{"formula": "tetragonal Li2PbGeS4", "sg": "No. 121", "xc": "r²SCAN", "formation enthalpy [eV/atom]": -0.98}
{"formula": "orthorhombic TaMoCuPt", "sg": "No. 47", "xc": "r2SCAN+SOC", "density of states within about 0.2 eV of the Fermi energy [states/eV per atom]": 0.859, "mean Fermi speed [10⁵ m/s]": 3.827}
{"formula": "Ti3MoIr2", "sg": "Cmmm", "case": "+1% biaxial strain in the (001) plane", "xc": "r2SCAN+SOC", "density of states within about 0.2 eV of the Fermi energy [states/eV per atom]": 0.334, "E_strain [meV/atom]": 3.437, "mean biaxial stress (tension positive) [GPa]": 3.835}
{"formula": "trigonal CaMg2As2O8", "sg": "No. 147", "case": "lattice fixed to that of CaMg2P2O8", "xc": "GGA-PBEsol", "remark": "without LO-TO splitting", "ω_max(Γ) [cm^-1]": 1037}
{"formula": "hexagonal ScRu3B2", "sg": "No. 191", "xc": "r2SCAN+SOC", "density of states within about 0.2 eV of the Fermi energy [states/eV per atom]": 0.596}
{"formula": "TaCu3", "sg": "Pm-3m", "case": "on the lattice of TaCo3", "xc": "GGA-PBEsol", "frequency of the lowest Γ-point optical mode (negative values denote imaginary frequencies) [cm^-1]": 141.7}
{"formula": "Ba4SbICl4", "sg": "Cm", "case": "+1% uniaxial strain along [010]", "xc": "HSE", "calculated E_gap [eV]": 2.32}
{"formula": "Cs2Ga2As2O", "sg": "C2/m", "xc": "PBEsol+D3", "remark": "doubtful", "directionally averaged hole effective mass (harmonic mean) [m₀]": 0.461}